Computed values

* an N dangling bond (backed by two Si) near the interface of Si3N4 on the polar faces of GaN, 2.7 Å into the amorphous Si3N4 from interface 1, the Ga face, (0001), of GaN against Si3N4, total charge 0, reaction: N-H + H′2 → N-H′ + HH′: r²SCAN (remark: one path at one site in one model; the bonds that change differ from those named; more than one step, with one saddle converged; not checked against measurements) ETS − [E(neutral passivated site) + E(H2, gas)] 2.11 eV
* an Al dangling bond (backed by three N) near the interface of Si3N4 on the polar faces of Al0.25Ga0.75N, 0.7 Å into the Al0.25Ga0.75N from interface 1, the metal face, (0001), of Al0.25Ga0.75N against Si3N4, total charge 0, reaction: Al-H + H′2 → Al-H′ + HH′: HSE06 (remark: one path at one site in one model; more than one step, with one saddle converged; not checked against measurements) ETS − [E(neutral passivated site) + E(H2, gas)] 1.75 eV